Computed values

KO₂Cl (Cmcm), Te_{Cl}, 1-in-8 replacement
functional: hybrid DFT (HSE06)
energy of substitution: -1.5 eV

MoAl₅ (P6₃22), Ru_{Al} (site 2 of 3), 1-in-40 replacement
functional: SevenNet-0 (machine-learned potential)
energy of substitution: -1.3 eV

ordered Ge₀.₂₅Si₀.₇₅ (P3m1), Sn_{Si} (site 3 of 6), 1-in-24 replacement
functional: AM05
remark: doubtful: it includes the strain energy of another functional's geometry
energy of substitution: 0.6 eV

Co₁₃Ga₃ (Amm2), Al_{Ga} (next to 11 Co and 1 Ga), 1-in-6 replacement
functional: DFT-PBEsol
energy of substitution: -0.4 eV

Ca₂IrNi₄Sb₃ (C222), Ag_{Ni} (site 3 of 3), 1-in-12 replacement
functional: DFT-PBEsol
energy of substitution: 0.8 eV

Hf₃Zr₂TiN₆ (P3̄m1), P_{N} (site 3 of 3), 1-in-24 replacement
functional: DFT-PBEsol
energy of substitution: 3.0 eV

Sr₂Rh₃Sn (R3̄m), Pb_{Sn}, 1-in-4 replacement
functional: PET-OMat-S (machine-learned potential)
energy of substitution: 0.9 eV

diplatinum silicide (Pt₂Si) (P31m), Ta_{Pt} (4-fold site), 1-in-18 replacement
functional: DFT (r2SCAN)
remark: doubtful: it includes the strain energy of another functional's geometry
energy of substitution: 1.8 eV

Sc₂ZrNi₄Si₄ (Immm), Ga_{Si} (6-fold site), 1-in-16 replacement
functional: DFT-PBEsol
energy of substitution: 1.1 eV

β-zinc molybdate, Sn_{Mo}, 1-in-4 replacement
functional: DFT (r2SCAN)
energy of substitution: 5.9 eV

Ba₂Bi (I4/mmm), Pb_{Bi}, 1-in-10 replacement
functional: MACE-MPA-0 (machine-learned potential)
energy of substitution: 1.0 eV

ScAgGe (P-6m2), Al substituting for Ge, 1 in 12
functional: r2SCAN+SOC
remark: doubtful: it includes the strain energy of another functional's geometry
energy of substitution: 0.1 eV

Ba₆PtNi (P3̄1c), Co_{Pt}, 1-in-4 replacement
functional: DFT (LDA)
remark: doubtful: it includes the strain energy of another functional's geometry
energy of substitution: 3.1 eV

TlGaF6 (R-3), Hg substituting for Tl, 1 in 4
functional: DFT-PBEsol
energy of substitution: 3.2 eV

Ta₃B₂ (P4/mbm), Cd_{Ta} (6-fold site), 1-in-24 replacement
functional: r2SCAN+D3(BJ)
energy of substitution: 5.0 eV

Ba2LaNbO6 (C2/m), Ca substituting for Ba, 1 in 6
functional: hybrid DFT (HSE06)
energy of substitution: 0.4 eV

InS, Ga substituting for In in a sheet, 1 in 18
functional: DFT (r2SCAN)
energy of substitution: 0.0 eV

Sn₃PtS₆Se₂ (P3m1), P_{Se} (next to 3 Pt), 1-in-6 replacement
functional: rVV10
energy of substitution: 0.6 eV

In₂Al₂N₃Sb (Pm), O_{N} (site 3 of 6), 1-in-12 replacement
functional: DFT (r2SCAN)
energy of substitution: -2.6 eV

CaRuPtSi2 (I-4m2), Al substituting for Si, 1 in 10
functional: DFT-PBEsol
energy of substitution: 0.6 eV

LaCu₄Ga (F4̄3m), Ni_{Cu}, 1-in-16 replacement
functional: hybrid DFT (HSE06)
remark: doubtful: it includes the strain energy of another functional's geometry
energy of substitution: 0.2 eV

rock salt rubidium bromide, I_{Br}, 1-in-16 replacement
functional: DFT (r2SCAN)
energy of substitution: 0.6 eV

CaZn (R3̄m), Al_{Zn}, 1-in-14 replacement
functional: r2SCAN+rVV10
remark: doubtful: it includes the strain energy of another functional's geometry
energy of substitution: 0.0 eV

Ba3La4O9 (R3), S substituting for O (site 3 of 3), 1 in 18
functional: PBEsol+D3(BJ)
remark: doubtful: it includes the strain energy of another functional's geometry
energy of substitution: 1.7 eV

Ti₅Ge₃ (P6₃/mcm), Na_{Ti} (8-fold site), 1-in-20 replacement
functional: hybrid DFT (HSE06)
energy of substitution: 3.2 eV

Ca₅GaGe₂ (I4/mcm), Sb_{Ge}, 1-in-8 replacement
functional: optPBE-vdW
remark: doubtful: it includes the strain energy of another functional's geometry
energy of substitution: -0.5 eV

Ni3Bi2Se2 (I213), Te substituting for Se, 1 in 8
functional: OFR2
remark: doubtful: it includes the strain energy of another functional's geometry
energy of substitution: 0.6 eV

bcc niobium metal, Ru_{Nb}, 1-in-32 replacement
functional: DFT (r2SCAN)
energy of substitution: -1.0 eV

Ba₂CaTaO₆ (C2/m), K_{Ca}, 1-in-4 replacement
functional: DFT-PBEsol
energy of substitution: 6.0 eV

Cs₃CdCl₅ (I4/mcm), Ga_{Cd}, 1-in-4 replacement
functional: hybrid DFT (HSE06)
remark: doubtful: it includes the strain energy of another functional's geometry
energy of substitution: 1.4 eV

hafnium disilicide (HfSi₂) (C2/c), Ga_{Hf}, 1-in-10 replacement
functional: DFT (r2SCAN)
energy of substitution: 4.3 eV

Ag6GeSO8 (I41/amd), Mg substituting for Ag (4-fold site), 1 in 12
functional: hybrid DFT (HSE06)
remark: doubtful: it includes the strain energy of another functional's geometry
energy of substitution: -3.9 eV